H transfer to the surface, SiHOC(CH3)(CHC(CH3)(O))* → SiOC(CH3)(CHC(CH3)(O))* + H*, on Si-terminated NiSi2(111) | harmonic transition-state theory on RPBE//rev-vdW-DF2 | 200 °C forward rate constant, log10(k/s⁻¹) 6.6 | 300 °C forward rate constant, log10(k/s⁻¹) 7.8 | 400 °C forward rate constant, log10(k/s⁻¹) 8.7 | 300 °C reverse rate constant per site at unit coverages, log10(k/s⁻¹) 8.8
isolated neutral H–Ti diatomic system, lowest electronic state found, positive when Ti carries the partial positive charge | scalar-relativistic r2SCAN | electric dipole moment at an internuclear distance of 0.05 Å 0.34 D | electric dipole moment at an internuclear distance of 0.07 Å 0.46 D | electric dipole moment at an internuclear distance of 0.1 Å 0.46 D | electric dipole moment at an internuclear distance of 0.125 Å 0.36 D | electric dipole moment at an internuclear distance of 0.15 Å 0.25 D | electric dipole moment at an internuclear distance of 0.2 Å 0.06 D
2H-WSe2, N interstitial defect (N_i) | r2SCAN+rVV10 with HSE06 band edges (remark: a lower state may be missing) | acceptor ionization energy (-/0) 0.67 eV | (-/0) thermodynamic transition level below the conduction band edge 0.83 eV
wurtzite-type Al0.75Sc0.25N doped with calcium on 4.17% of the cation sites and oxygen on 4.17% of the anion sites, σ = 0, single SQS configuration, Al34Sc12Ca2N46O2 | r2SCAN+rVV10 (remark: this method missed its lab check) | electromechanical coupling factor kt² 16.1 %
decomposition of chemisorbed or physisorbed Hf(NH)I4 to surface-bound Hf(NH)I3 and I on Hf/N-terminated HfN(100) | RPBE//rev-vdW-DF2 (remark: the program warned about an electronic state) | barrier height from the adsorbed reactant to the transition state 0.34 eV
low-density a-InGaZnO4 (ρ = 4.75 g/cm³), Ga atom (bonded to 4 O; 3.42 Å from the defect) at an O vacancy (charge 0; the missing O was bonded to 2 In and 1 Ga; nearest metals Ga at 1.9 Å, In at 1.9 Å, In at 2.4 Å, Zn at 3.3 Å and Zn at 3.4 Å) | HSE06 on r2SCAN geometries (remark: such values missed their lab check; a learned potential made the glass; the structure isn't a minimum in HSE06; the sign means little, as η is near 1) | NQCC C_Q for Ga-71 12.5 MHz
the gas-phase dissociative electron attachment e⁻ + ZnMe(SiMe3) → ZnMe + SiMe3⁻ | B2GP-PLYP-D3(BJ)//ωB97X-D3(BJ) (remark: not checked against measurements) | thermodynamic energy threshold E_thr at 0 K 2.09 eV
LaF3(0001), reaction LaH* + 2 F* → La vacancy + LaHF2(g) at a top La atom (originally bonded to 9 F), 1.33 nm² cell | ωB97M-V//r2SCAN+rVV10 (remark: not checked against measurements) | energy required for desorption of the etch product 6.65 eV